First-principles data

1. (100) cubic double perovskite Sr₂AlSbO₆ surface: DFT-r2SCAN surface energy γ 1.41 J/m²
2. Zr2Ni3Si (P63/mmc), (0001) surface: the study of adsorption in BEEF-vdW (on RPBE's structures) BEEF-vdW ensemble uncertainty in the H adsorption energy 0.06 eV
3. Ba₃AuIn (Pnma, #62), slab: large: DFT-r2SCAN adsorption energy E_ads of H at the r2SCAN level -0.79 eV
4. wurtzite-derived Mg₂SbN₃, face: (1 0 0), atoms: as cut: a search for surface states (r²SCAN) calculated combined extension of occupied and unoccupied surface states into the gap 0.19 eV, calculated extent of occupied surface states into the band gap 0.01 eV, calculated extent of unoccupied surface states into the band gap 0.18 eV